First-principles data

| compound | symmetry | case | method | remark | average electron effective mass [m_e] |
|---|---|---|---|---|---|
| MoFr₂OCl₅ | No. 107 | - | GGA-PBEsol | - | 1.82 |
| Ca₄H₃F₅ | No. 6 | - | GGA-PBEsol | - | 1.35 |
| SnGe₅Se₃Te₂S | No. 8 | - | r²SCAN | - | 0.17 |
| PtSn₂S₄Se₂ | No. 8 | 2D slab, 1 layer | r2SCAN-L | - | 0.81 |
| Zr₃HfSe₈ | No. 1 | - | GGA-PBEsol | - | 0.83 |
| InSbS₃ | No. 12 | 2D slab, 1 layer | HSE06+D3 | doubtful: the result may have an error that comes from the set-up or the analysis | 0.33 |
| PtSn₂S₅Se | No. 8 | - | rVV10 | doubtful | 0.80 |
| CdBe2Se2S | Cc | - | MS0 | - | 0.29 |
| Hf₃SSe₅ | No. 8 | - | r2SCAN+D3(BJ) | doubtful | 0.51 |
| Al₂Ga₂InP₅ | No. 8 | - | r²SCAN | doubtful | 0.36 |
| CdPSe₂S | No. 12 | 2D slab, 2 layers | r2SCAN+D3(BJ)-ATM | - | 0.21 |
| SnGePt₂O₈ | No. 71 | - | HISS | - | 0.33 |
| CuScOS | No. 129 | - | DFT-LDA | doubtful | 0.44 |
| La₃LuO₄Bi₄S₈ | No. 107 | - | r2SCAN+D3(BJ) | - | 0.23 |
| Ba2SrV2O8 | R-3m | - | GGA-PBEsol | - | 1.86 |
| SrAuP | P213 | - | r²SCAN | doubtful | 0.54 |
| Ga₂Cr₂Se₅S | No. 8 | - | rev-vdW-DF2 | - | 0.81 |
| CdRb₃KP₂ | No. 160 | - | r²SCAN | - | 0.28 |
| rock salt YN | - | - | HSE | - | 0.23 |
| AuTlThSeS₂ | No. 63 | - | r²SCAN | doubtful | 0.86 |
| PdLiRbF₆ | No. 149 | - | r²SCAN | doubtful | 6.75 |
| CdInGaSe2Te2 | C2 | - | GGA-PBEsol | - | 0.11 |
| MgCaNa₂Br₆ | No. 146 | - | HSE | - | 0.32 |
| NaAgZnSnS4 | I-4 | - | GGA-PBEsol | - | 0.18 |
| InSbS | Pm | - | rev-vdW-DF2 | - | 0.35 |
| HgCs₄P₂ | No. 166 | - | GGA-PBEsol | - | 0.31 |
| Y₄N₂BrCl₅ | No. 8 | - | GGA-PBEsol | - | 1.40 |
| NaGaSe2 | I-42d | - | GGA-PBEsol | - | 0.20 |
| SiS₂ | No. 14 | - | rMGGAC | - | 0.57 |
| Pt₂Sn₂SSe₇ | No. 8 | 2D slab, 1 layer | r2SCAN+rVV10 | - | 0.46 |
| PdKCsH₄ | No. 119 | - | AM05 | - | 0.70 |
| InKO₂ | No. 194 | - | HISS | - | 0.34 |